{"compound": "Co2Pd3Si10", "space_group": "I4/mmm", "system": "+1.6% biaxial strain in the (001) plane, other dimensions held", "method": "DFT (PBEsol)", "mean nearest-neighbour distance [Å]": 2.403, "d_min(Co–first shell) [Å]": 2.313, "distance from cobalt to the furthest atom in its first coordination sphere [Å]": 2.364}
{"compound": "TiN", "system": "(110) plane strained biaxially by +2%, remaining dimensions unchanged", "method": "DFT (PBEsol)", "mean nearest-neighbour distance [Å]": 2.126, "d_min(N–first shell) [Å]": 2.126, "distance from nitrogen to the furthest atom in its first coordination sphere [Å]": 2.147}
{"compound": "SmCo2Al3", "space_group": "#191", "system": "(0001) plane strained biaxially by +1.5%, remaining dimensions unchanged", "method": "DFT (PBEsol)", "mean nearest-neighbour distance [Å]": 2.575, "d_min(Co–first shell) [Å]": 2.459, "distance from cobalt to the furthest atom in its first coordination sphere [Å]": 2.459}
{"compound": "SnGeSTe", "space_group": "R3m", "system": "+1.12% shear strain between [1-100] and [0001]", "method": "r²SCAN+rVV10", "mean nearest-neighbour distance [Å]": 2.765, "d_min(Sn–first shell) [Å]": 2.719, "distance from tin to the furthest atom in its first coordination sphere [Å]": 2.723}
{"compound": "WReS3Se", "system": "free-standing 2D crystal", "method": "DFT (PBEsol)", "mean nearest-neighbour distance [Å]": 2.404, "thickness t measured between outermost atomic centres [Å]": 3.450, "unit-cell parameter a [Å]": 3.128, "b [Å]": 5.479, "Re-site bond length averaged over the 6 nearest neighbours [Å]": 2.412}
{"compound": "Mn2PtO3", "space_group": "P-3m1", "system": "on the lattice of Mn2NiO3", "method": "DFT (PBEsol)", "mean nearest-neighbour distance [Å]": 2.032, "Pt-site bond length averaged over the 6 nearest neighbours [Å]": 2.503}
{"compound": "LaB6", "space_group": "#221", "system": "at the lattice parameters of EuB6", "method": "DFT (PBEsol)", "mean nearest-neighbour distance [Å]": 1.845, "La-site bond length averaged over the 24 nearest neighbours [Å]": 3.032}
{"compound": "IrCoNiAl3", "space_group": "#99", "system": "at the lattice parameters of IrPtNiAl3", "method": "DFT (PBEsol)", "mean nearest-neighbour distance [Å]": 2.560, "Co-site bond length averaged over the 14 nearest neighbours [Å]": 2.718}